DFT results

Task: estimate the r2SCAN result for La2Pt3AuSb4 (P-4m2, #115).
Answer: DOS at E_F 0.28 per eV per atom

Q: What does r²SCAN+U give for Na4PuO5 (I4/m)?
A: The ⟨V_Bader⟩(Na) is 8.1 Å^3, the ⟨V_Bader⟩(Pu) is 14.2 Å^3 and the ⟨V_Bader⟩(O) is 16.4 Å^3.

Task: estimate the r²SCAN+rVV10 result for BiAuS2 (P1, #1).
Answer: hole effective mass along a direction 17° from [1−10] 0.34 m0, hole effective mass along a direction 12° from [110] 2.3 m0 and valence-band hole effective mass at an angle of 9° to the reciprocal axis c* 2.5 m0

Q: What does r²SCAN+rVV10 give for BiGeTe3 (C2/m, #12)?
A: The bismuth 6s density of states at the Fermi energy per eV per bismuth atom is 0.006, the bismuth 6p density of states at the Fermi energy per eV per bismuth atom is 0.019, the germanium 4s density of states at the Fermi energy per eV per germanium atom is 0.030, the germanium 4p density of states at the Fermi energy per eV per germanium atom is 0.015, the tellurium 5s density of states at the Fermi energy per eV per tellurium atom is 0.002 and the tellurium 5p density of states at the Fermi energy per eV per tellurium atom is 0.059.